First-principles data

According to r²SCAN ΔSCF on r²SCAN+rVV10 geometries, a surface Zn atom (bonded to 5 O; 1.3 Å below the adsorbate-free surface's top heavy atom) beside the adsorbed product of the step O-H* + O-GaMe2* → (O)2GaMe* + CH4 (earlier: GaMe3 binds at O-H and loses Me as CH4) on amorphous InGaZnO4 surface with OH at an areal density of 6.9 nm⁻² (coverage 0.86 per nm²) (remark: its lab check passed, but had no case like this; one small patch, and a learned potential made the glass; the surface is metastable, as it has a lower form; its calibration, in a metal, may not carry over; the product may have lower forms) has a core-level Zn 2p3/2 binding energy (from the vacuum level of the adsorbate-free surface, calibrated to one measured line) of 1026.05 eV.